| compound | system | theory | remark | ΔBE(Ge 2p) vs. the interior average of defect-free Si0.5Ge0.5 [eV] |
|---|---|---|---|---|
| pseudomorphic Si0.5Ge0.5 on Si(001) | Ge atom (bonded to 2 Si at 2.41 to 2.49 Å and 1 Ge at 2.47 Å; 2.0 Å from the defect's centre; 6.2 Å into the Si0.5Ge0.5 from the interface) at a Ge vacancy (charge -1; spin moment 1 μB; 4.9 Å into the Si0.5Ge0.5 from the interface) in a stack | r2SCAN ΔSCF on HSE06 geometries | atoms' shifts narrowly missed their lab check; one small model of the interface; the mean of any spin-split line | -0.84 |